Calculated properties

According to DFT (r2SCAN), W3SiO8 (Immm) (remark: doubtful: the cell and its end members may not have kept one structure) has an enthalpy of mixing ΔH_mix from the P42/mnm end members SiO2 and WO2 of 65.16 meV per atom.